First-principles data

rVV10 run on ZrSn3SSe7 [P1], neutral Se-on-Sn antisite (site 1 of 3), 24-atom cell, from the pure elements finished: E_f = 1.4 eV
PET-MAD-S 1.6 (machine-learned potential) run on Fr2 Pd3 Te4 [Fmmm, orthorhombic] (remark: without LO-TO splitting) finished: highest Γ-point phonon frequency = 198 cm^-1
SevenNet-0 (machine-learned potential) run on Hf1 N2 Y1 [R-3m, rhombohedral] finished: volume per atom = 13 Å³ per atom
r2SCAN+D4 run on Cs2CaCdI6 [P-3m1], (10-10) surface, 14.3 Å film finished: calculated E_g (direct) = 2.942 eV